DFT results

zinc-blende ZnS(110), with one H2S for each top Zn, a third of them split into SH and H, surface S atom (bonded to H and Zn, and to Hf of the adsorbate; accepting an H bond from S, donating an H bond to S; level with the adsorbate-free surface's top heavy atom) beside reacted HfCl4 (turned into Cl4H2HfS (with H2S from the slab, on S and Zn)), coverage 0.82 per nm²; r²SCAN+rVV10 (remark: the surface is metastable, as it has a lower form; other products may be lower); r(S-H) 1.35 Å; r(S-Zn) 2.32 Å; S(surface)-Hf(adsorbate) bond distance 2.71 Å; H···S hydrogen-bond length (as donor) 2.70 Å; H···acceptor distance of the hydrogen bond accepted from S 2.66 Å
germanium (100) surface (2×1) whose dimers each carry one hydrogen atom and one SH group, with all the groups on the same side of the row, surface S atom (bonded to H and Ge, and to In of the adsorbate; 0.2 Å below the adsorbate-free surface's top heavy atom) beside the adsorbed product of the step S-H* + InMe3 → S-InMe2* + CH4, surface coverage 0.78 nm⁻²; r²SCAN+rVV10 (remark: the product may have lower forms); r(S-H) 1.35 Å; r(S-Ge) 2.30 Å; S(surface)-In(adsorbate) bond distance 2.78 Å